First-principles data

At the ωB97M-V//r2SCAN+rVV10 with a CCSD(T) cluster correction level, the reaction GeH4(g) + Cl* → H* + GeH3Cl(g) (exchange with a surface group; the two bonds swap partners) at a surface Si atom on (110) face of silicon capped with chlorine atoms (1.25 nm² supercell) (remark: not checked against measurements; includes the strain of a crowded layer) shows a precursor-state adsorption energy before reaction (negative = bound) of -0.20 eV, an energy of the separated products relative to the separated reactants of -0.18 eV, an energy of reaction from isolated reactants to adsorbed products, before any product desorbs of -0.49 eV and a product desorption energy of 0.32 eV.
At the HSE06-D3(BJ)//r2SCAN+rVV10 level, the etch step (*O)SiF3 + SF4(g) → *OSF3 + SiF4(g) (SF4 breaking the last Si-O back bond; once the site has reacted with 2 HF) on single-silanol-terminated (101) surface of α-cristobalite SiO2 with a hydroxyl density of 4.9 nm⁻² (cell area 1.63 nm²) (remark: not checked against measurements) shows an adsorption energy of the pre-reaction complex (negative if exothermic) of -0.48 eV, a ΔE_rxn with reactants and products at infinite separation of 0.20 eV, an E(separated products) − E(separated reactants) at the best site found of -0.23 eV and a ΔE_rxn from isolated reactants to adsorbed products (before desorption) of -0.03 eV.